## TaReMo2P4 (Pmm2), -1% biaxial strain in the (001) plane
PET-MAD-S 1.6 (machine-learned potential) results
atomic volume: 14.4 Å³/atom

## In2GaAs3 (I-4m2)
PET-OMAD-S (machine-learned potential) results
atomic volume: 26.3 Å³/atom

## β-quartz silica, +1% equibiaxial strain in (101̄0)
MACE-MPA-0 (machine-learned potential) results
strain energy E_s: 1.878 meV/atom
mean in-plane stress (negative in compression): 2.146 GPa

## γ-H₂CdO₂
SevenNet-0+D3(BJ) (machine-learned potential) results
G_H: 20.94 GPa
Young's modulus (Voigt–Reuss–Hill average): 56.30 GPa
E − E(P3̄m1): -22.94 meV/atom

## ordered Ti₀.₅Hf₀.₅CoSi (P2₁/m, #11), lattice fixed to that of TiVCo₂Si₂
PBE results
nearest-neighbor distance averaged over all atoms: 2.341 angstrom
avg. NN distance at the Hf site (15 neighbors): 2.822 angstrom

## AgCu2Ge (Pm)
r2SCAN results
cell length a: 4.683 angstrom
lattice parameter b: 4.234 angstrom
c-axis lattice parameter: 5.748 angstrom
mass density: 8.967 g/cm³
nearest-neighbor distance averaged over all atoms: 2.562 angstrom
angle between the a and c axes of the conventional cell: 91.69 degrees

## ordered Ba₀.₅Sr₀.₅TiO₃ (Pm, #6)
PBE results
atomic volume: 12.9 Å³/atom

## ordered GaP₀.₅As₀.₂₅Sb₀.₂₅ (R3m, #160)
GFN1-xTB (tight binding) results
remark: without LO-TO splitting
highest phonon wavenumber at q = 0 (without LO–TO splitting): 330 1/cm

## InBSi (P6₃/mmc, #194)
PET-OMAD-S (machine-learned potential) results
atomic volume: 17.1 Å³/atom

## MgS₂ (R3̄m, #166), starting from the R3̄m structure
r2SCAN results
frequency of the lowest Γ-point optical mode (negative values denote imaginary frequencies): 167.5 1/cm
average ε_∞: 5.382
long-wavelength refractive index n_∞ averaged over polarisation directions: 2.320

## ordered GeS₀.₅Se₀.₅, 2D sheet, ε_biax = +1.5% in plane
PBEsol results
E_vac − E_CBM: 3.47 eV

## IrCuAl₃ (P3m1, #156)
PET-OMat-S (machine-learned potential) results
E_f: -0.59 eV atom⁻¹

## TiMoCN (P3m1, #156), -2.4% equibiaxial strain in (101̄0)
LDA results
remark: doubtful: the k-mesh, or the interpolation on it, may be too coarse
density of states within about 0.2 eV of the Fermi energy: 0.353 states/eV per atom

## AuSn8Sb (C222)
r2SCAN results
remark: doubtful: it includes the strain energy of another functional's geometry
E_f: 0.12 eV atom⁻¹

## L12 NiPt₃ (Pm3̄m, #221)
r2SCAN results
total magnetic moment per atom: 0.00 μ_B/atom

## Co3Au3Sn2 (P-6m2), +3% biaxial strain in the (0001) plane
PW91 results
theoretical VBM–CBM gap: 0.00 eV

## CdZnSeTe (P3m1), +2.4% uniaxial strain along [11-20], other dimensions held
Stillinger-Weber (force field) results
strain energy E_s: 4.134 meV/atom
uniaxial stress (+ tensile, − compressive): 1.978 GPa

## ordered SnGe₁.₅Si₀.₅N₄ (C2/m, #12), +1.6% strain along the [100] axis, no transverse cell relaxation
HSE06@PBE results
theoretical VBM–CBM gap: 2.05 eV

## Fe₂CoNi (P4/mmm, #123)
EAM (force field) results
remark: doubtful: it relaxed to a cell whose proportions differ from the given one's by over 8%
C44: 115.7 GPa
Poisson's ratio (Voigt–Reuss–Hill average): 0.343

## Ti₃Pt₃GeSi₂ (P6̄2m, #189)
WC results
remark: doubtful: it includes the strain energy of another functional's geometry
E_f: -0.92 eV atom⁻¹

## ordered InP₀.₈Sb₀.₂ (I4̄m2, #119), under uniaxial strain of -1% in the [100] direction
PET-MAD-S 1.6+D3(BJ) (machine-learned potential) results
atomic volume: 26.9 Å³/atom

## Mg₃Hg₃S₅Se (P3m1, #156)
PET-OMAD-S (machine-learned potential) results
atomic volume: 19.4 Å³/atom

## ZrSnS₂Se₂ (P3m1, #156), under uniaxial strain of -1% in the [11̄00] direction
PBEsol results
theoretical VBM–CBM gap: 0.30 eV

## LaBi₂FeO₆ (R3, #146)
PBEsol results
theoretical VBM–CBM gap: 1.00 eV